Simulation summary

1. monoclinic Sc4AuAsTe2 [#10]: DFT (r2SCAN) ε′(633 nm) 6.4, absorptive part ε2 of the complex permittivity for 633 nm light 8.1
2. tetragonal Pd9Ag2Sb [#123]: DFT (r2SCAN) ε′(633 nm) -9.8, absorptive part ε2 of the complex permittivity for 633 nm light 18
3. hexagonal ZrRuAs [#189]: DFT (r2SCAN) ε′(633 nm) 12, absorptive part ε2 of the complex permittivity for 633 nm light 24
4. tetragonal AgAu4Zn5 [#123]: DFT (r2SCAN) ε′(633 nm) -11, absorptive part ε2 of the complex permittivity for 633 nm light 9.2
5. MgAl2 [P63/mmc]: DFT (r2SCAN) ε′(633 nm) -38, absorptive part ε2 of the complex permittivity for 633 nm light 25
6. ScTi2NiIr2Al3 [Amm2]: DFT (r2SCAN) ε′(633 nm) 1.9, absorptive part ε2 of the complex permittivity for 633 nm light 24
7. orthorhombic HfIr2Al3 [#26]: DFT (r2SCAN) ε′(633 nm) 8.5, absorptive part ε2 of the complex permittivity for 633 nm light 16
8. orthorhombic Y6Mg5Ga [#65]: DFT (r2SCAN) ε′(633 nm) -2.1, absorptive part ε2 of the complex permittivity for 633 nm light 19
9. tetragonal Y2IrIn8 [#123]: DFT (r2SCAN) ε′(633 nm) -3.9, absorptive part ε2 of the complex permittivity for 633 nm light 26
10. YPtSi [P-6m2]: DFT (r2SCAN) ε′(633 nm) -10, absorptive part ε2 of the complex permittivity for 633 nm light 12
11. ScNbCr4 [F-43m]: DFT (r2SCAN) ε′(633 nm) 1.3, absorptive part ε2 of the complex permittivity for 633 nm light 34
12. La2Pd2Pt4Si [I4/mmm]: DFT (r2SCAN) ε′(633 nm) -2.2, absorptive part ε2 of the complex permittivity for 633 nm light 18
13. trigonal LiPtBi2 [#164]: DFT (r2SCAN) ε′(633 nm) -9.3, absorptive part ε2 of the complex permittivity for 633 nm light 25
14. monoclinic Sr3Rh4Ga2 [#12]: DFT (r2SCAN) ε′(633 nm) -0.62, absorptive part ε2 of the complex permittivity for 633 nm light 14
15. orthorhombic Zr3NiIr2Zn2Ga [#38]: DFT (r2SCAN) ε′(633 nm) 6.0, absorptive part ε2 of the complex permittivity for 633 nm light 23
16. monoclinic V6WMn2 [#12]: DFT (r2SCAN) ε′(633 nm) 1.1, absorptive part ε2 of the complex permittivity for 633 nm light 32
17. rhombohedral SrCa2Pt7B2 [#166]: DFT (r2SCAN) ε′(633 nm) -8.4, absorptive part ε2 of the complex permittivity for 633 nm light 18
18. tetragonal HfTi2Pt9 [#123]: DFT (r2SCAN) ε′(633 nm) 27, absorptive part ε2 of the complex permittivity for 633 nm light 40
19. hexagonal dichromium phosphide [#189]: DFT (r2SCAN) ε′(633 nm) 9.9, absorptive part ε2 of the complex permittivity for 633 nm light 15
20. rhombohedral Ni2IrPt2 [#166]: DFT (r2SCAN) ε′(633 nm) -18, absorptive part ε2 of the complex permittivity for 633 nm light 22
21. hexagonal DyNiAl [#189]: DFT (r2SCAN) ε′(633 nm) 2.8, absorptive part ε2 of the complex permittivity for 633 nm light 21
22. tetragonal Y2TaNbGe2 [#115]: DFT (r2SCAN) ε′(633 nm) 6.8, absorptive part ε2 of the complex permittivity for 633 nm light 19
23. tetragonal V5Cr4Rh [#123]: DFT (r2SCAN) ε′(633 nm) 12, absorptive part ε2 of the complex permittivity for 633 nm light 27
24. orthorhombic Mg5In2 [#72]: DFT (r2SCAN) ε′(633 nm) -29, absorptive part ε2 of the complex permittivity for 633 nm light 32